Simulation summary

According to HSE06, SrYSi4 [I-4m2] (cell parameters taken from SrYAl4) has a DOS near EF (about ±0.2 eV) of 0.341 states/eV per atom.
According to TM, Ni2GaSb [P-6m2] (cell parameters taken from Ni2SnSb) has a DOS near EF (about ±0.2 eV) of 0.564 states/eV per atom and a mean magnitude of the group velocity on the Fermi surface of 6.183 10⁵ m/s.
At the PBEsol level, La4SnSe3 [I4/mmm] (+0.8% uniaxial strain parallel to [100]) shows a DOS near EF (about ±0.2 eV) of 0.457 states/eV per atom, a strain energy per atom of 0.934 meV atom⁻¹ and a stress along the uniaxial loading direction (positive for tension) of 1.242 GPa.
According to r²SCAN+SOC, TiRh3 [P6_3/mmc] has a DOS near EF (about ±0.2 eV) of 0.773 states/eV per atom.
According to optPBE-vdW, Nb5Pd [Cmmm] (+2% biaxial strain in the (010) plane, other dimensions held) has a DOS near EF (about ±0.2 eV) of 0.953 states/eV per atom, a strain energy per atom of 14.75 meV atom⁻¹ and an average in-plane stress (tensile positive) of 6.989 GPa.
According to HSE06, MoWSi4 [Cmmm] (on the lattice of MoWGe4) has a DOS near EF (about ±0.2 eV) of 0.055 states/eV per atom.
According to r²SCAN+rVV10, PdNiGe [P4/nmm] (-0.75% biaxial strain in the (110) plane) has a DOS near EF (about ±0.2 eV) of 0.158 states/eV per atom.
According to r2SCAN, Sc3PdNi2 [P4/mmm] has a DOS near EF (about ±0.2 eV) of 0.582 states/eV per atom, a direction-averaged Drude plasma frequency of 6.136 eV, a ħω_p,ab of 6.121 eV, a free-carrier plasma energy in the c direction of 6.166 eV, a mean ρ0 × λ over crystal directions of 8.253 10⁻¹⁶ Ω m² and a ρλ figure of merit for basal-plane transport of 8.086 10⁻¹⁶ Ω m².
According to PBEsol, Ta2W2Cu [C2/m] has a DOS near EF (about ±0.2 eV) of 0.848 states/eV per atom, an isotropic shear modulus μ (Hill approximation) of 75.57 GPa, a polycrystalline Young's modulus (Hill) of 204.2 GPa, a ν_VRH of 0.351, a longitudinal sound velocity vl (polycrystalline) of 4.446 km/s and a polycrystalline transverse sound velocity of 2.131 km/s.
According to LDA, FeRu3Al4 [P4/mmm] has a DOS near EF (about ±0.2 eV) of 0.866 states/eV per atom, a spin polarization near the Fermi level of -24.32 % and a max. atomic spin moment ms of 1.405 μB.
According to LDA+SOC, IrPdO4 [Cmmm] (biaxially strained by +2.25% in the (001) plane, cell otherwise fixed) has a DOS near EF (about ±0.2 eV) of 0.833 states/eV per atom and a max. atomic spin moment ms of 0.000 μB.
According to r2SCAN, MgFePt2 [P4/mmm] (ε_biax = +1% in the (001) plane) has a DOS near EF (about ±0.2 eV) of 0.501 states/eV per atom, a mean magnitude of the group velocity on the Fermi surface of 4.934 10⁵ m/s, a spin polarization near the Fermi level of -60.83 %, a max. atomic spin moment ms of 3.425 μB, a strain energy per atom of 2.335 meV atom⁻¹ and an average in-plane stress (tensile positive) of 2.386 GPa.